Simulation summary

According to r²SCAN on r²SCAN+rVV10 geometries, a Sb atom (in C4H12N2Sb; bonded to 2 N, and to N of the surface) of the adsorbed product of the step N-H* + Sb(NMe2)3 → N-Sb(NMe2)2* + HNMe2 on (0001) face of beta-Si3N4 bearing 6.0 NH2 and 6.0 NH species per square nanometre (surface concentration Γ = 0.67 nm⁻²) (remark: the product may have lower forms; less sure, as electrons probably drifted into a level that the hole pulls down) has a Bader charge of Sb with the core hole (hole charge included) of 1.86 e and a Bader electrons gained by the adsorbate upon core-hole creation (overestimates the charge transfer) of 0.28.

At the r2SCAN meta-GGA level, Sb_i migration in Pd2Si (dipalladium silicide) [P-62m] shows a QTAIM charge of Sb in the ground-state configuration of 0.53 e, a Sb magnetic moment in the lowest-energy configuration of 0 μ_B, a defect-induced volume change upon relaxation, lowest-energy state of 26.1 Å^3, a minimum Sb-Pd distance in the ground state of 2.52 Å and a minimum Sb-Si distance in the ground state of 2.96 Å.

At the r²SCAN on r²SCAN+rVV10 geometries level, a Sb atom (in C6H18ClInSbSi2; bonded to 2 Si and In) of the adsorbed product of the step O-InCl2* + Sb(SiMe3)3 → O-InCl(Sb(SiMe3)2)* + SiMe3Cl (earlier: InCl3 monomer binds at O-H and loses Cl as HCl) on (101) surface of α-cristobalite SiO2 with a single-silanol density of 4.9 nm⁻² (surface concentration Γ = 0.61 nm⁻²) (remark: the product may have lower forms) shows a ground-state partial charge on Sb from Bader analysis of -0.43 e.

According to r2SCAN meta-GGA, Ga on Ge's site next to Sb on Ge's site in rutile GeO2 [P42/mnm] (charge 0, atom: Sb with 6 O at 1.93 to 1.97 Å, part of the defect) has a ground-state q_Bader(Sb) of 3.13 e.